DFT results

* (010)-oriented SnPbSTe surface (Cm), thickness t = 6.4 Å: LDA valence band maximum below the vacuum level 4.78 eV
* (001)-oriented GeO2 surface (C2/m), thickness t = 10.6 Å: HSE06 valence band maximum below the vacuum level 9.63 eV
* (10-10)-oriented Al2GaN3 surface (P31m), thickness t = 9.4 Å: sX-LDA valence band maximum below the vacuum level 6.58 eV
* (11-20)-oriented Cu2MgSe2 surface (R-3m), thickness t = 11.7 Å: PBEsol valence band maximum below the vacuum level 4.77 eV